DFT results

## Ge(100)-(2×1), with one H on each dimer atom versus methylated amorphous SiO2 (a model of SiOCH), with 2.8 Si-CH3 and 1.4 OH per nm², initial uptake of bis(ethylcyclopentadienyl)ruthenium with no inhibitor, under 10 Pa of precursor
transition-state theory on HSE06-D3(BJ)//r²SCAN+rVV10 (no better than guessing on published processes) results
remark: r2SCAN+rVV10 missed its lab check on sticking probabilities; first steps on ideal surfaces, not a film's selectivity; one patch of a glass that a learned potential made; the slab may have a lower form; this approach missed its lab check on selectivity; uptake on SiOCH may be too high
log10 of the ratio of the uptake rate on H-terminated Ge to that on SiOCH at 250 °C: 2.4
log10 of the ratio of the uptake rate on H-terminated Ge to that on SiOCH at 350 °C: 2.1